Simulation summary

Formula; Case; Functional; Remark; Result
gas-phase reaction InMe2(CF3) → InMe2 + CF3; -; a collision-limit estimate on ωB97M(2)//PBE0-D3(BJ); not checked against measurements; "log10 k_∞ (s⁻¹), upper bound, 200 °C -11.9; log10 k_∞ (s⁻¹), upper bound, 300 °C -6.6; log10 k_∞ (s⁻¹), upper bound, 400 °C -2.9"
the gas-phase reaction Hf(NMe2)3(acac) → Hf(NMe2)2(acac) + NMe2; acac: acetylacetonato; a collision-limit estimate on r²SCAN-D4//PBE0-D3(BJ); not checked against measurements; "log10 k_∞ (s⁻¹), upper bound, 200 °C -9.6; log10 k_∞ (s⁻¹), upper bound, 300 °C -4.4; log10 k_∞ (s⁻¹), upper bound, 400 °C -0.7"
gas-phase reaction Rh(Me-amd)(CO)2 → Rh(Me-amd)(CO) + CO; Me-amd: N,N'-dimethylacetamidinato; a collision-limit estimate on r²SCAN-D4//PBE0-D3(BJ); not checked against measurements; log10 k_∞ (s⁻¹), upper bound, 400 °C -0.4
the gas-phase reaction AlMeCl2(NH3) → AlMeCl2 + NH3; -; a collision-limit estimate on r²SCAN-D4//PBE0-D3(BJ); not checked against measurements; "log10 k_∞ (s⁻¹), upper bound, 200 °C 2.8; log10 k_∞ (s⁻¹), upper bound, 300 °C 5.4; log10 k_∞ (s⁻¹), upper bound, 400 °C 7.1"
gas-phase reaction Cu(NH2) → Cu + NH2; -; a collision-limit estimate on CCSD(T)//PBE0-D3(BJ); "not checked against measurements; the program warned about an electronic state"; "log10 k_∞ (s⁻¹), upper bound, 200 °C -13.1; log10 k_∞ (s⁻¹), upper bound, 300 °C -8.1; log10 k_∞ (s⁻¹), upper bound, 400 °C -4.5"
gas-phase reaction Ir(iPr-amd)3 → Ir(iPr-amd)2 + iPr-amd; iPr-amd: N,N'-diisopropylacetamidinato; a collision-limit estimate on ωB97M-V//PBE0-D3(BJ); not checked against measurements; "log10 k_∞ (s⁻¹), upper bound, 200 °C -10.9; log10 k_∞ (s⁻¹), upper bound, 300 °C -4.8; log10 k_∞ (s⁻¹), upper bound, 400 °C -0.5"
gas-phase reaction SiH3Ph → SiH3 + Ph; -; a collision-limit estimate on PBE0-D3(BJ); not checked against measurements; "log10 k_∞ (s⁻¹), upper bound, 200 °C -24.9; log10 k_∞ (s⁻¹), upper bound, 300 °C -17.4; log10 k_∞ (s⁻¹), upper bound, 400 °C -12.1"
gas-phase reaction CuCp(NH3) → CuCp + NH3; -; a collision-limit estimate on PBE0-D3(BJ); not checked against measurements; "log10 k_∞ (s⁻¹), upper bound, 200 °C 0.7; log10 k_∞ (s⁻¹), upper bound, 300 °C 3.5; log10 k_∞ (s⁻¹), upper bound, 400 °C 5.5"
the gas-phase reaction WOF4(AsH3) → WOF4 + AsH3; -; a collision-limit estimate on CCSD(T)//PBE0-D3(BJ); not checked against measurements; log10 k_∞ (s⁻¹), upper bound, 200 °C 12.9